First-principles data

According to PBE, Hf3NbO8 (I-42m) (remark: doubtful) has a DOS near EF (about ±0.4 eV) of 0.338 states/eV per atom.

At the PBE+D3(BJ) level, Ta₂Mo₂O₁₁ (R3̄m, #166) (at p = 8 GPa) shows a lowest zone-centre optic mode frequency (negative when imaginary) of 37.41 cm-1.

According to LDA, W3SnS7Se (P3m1) (remark: doubtful: it includes the strain energy of another functional's geometry) has an E_form of -0.69 eV/atom.

According to PBE, Sr2TiMoO6 (I4/m) (remark: doubtful) has a net magnetization of 0.04 μ_B/atom.

According to PBE0@PBE, ordered Cd₀.₂₅Hg₀.₇₅Br₂ (P4̄2m, #111) (-1% (001) biaxial strain) has a computed electronic band gap of 3.36 eV.

According to r²SCAN, Sr₃Hf₂SnO₉ (P4/mmm, #123) has an electron effective mass of 0.43 mₑ.

At the PBEsol level, Cd₂AgBiO₄ (Pmc2₁, #26) shows a mass per unit volume of 7.823 g/cm^3, an average nearest-neighbor distance ⟨dNN⟩ of 2.162 Å, a cell length a of 3.443 Å, a b of 12.29 Å, a c of 6.077 Å and a mean bond length between the Cd site and its 5 nearest neighbours of 2.417 Å.

At the HSE06@PBE level, AgInW₂O₈ (I4̄, #82) shows a computed electronic band gap of 2.62 eV. Experimentally, AgInW2O8 (phase not stated) has a band gap of 3.12 eV.